Simulation summary

C28H20N2O4 in C2/c, #15 by r²SCAN+rVV10 => calculated min. direct gap 1.368 eV
NiFe2Se4 in C2/m, -2.25% biaxial strain in the (001) plane by PBEsol => calculated VBM–CBM gap 0.00 eV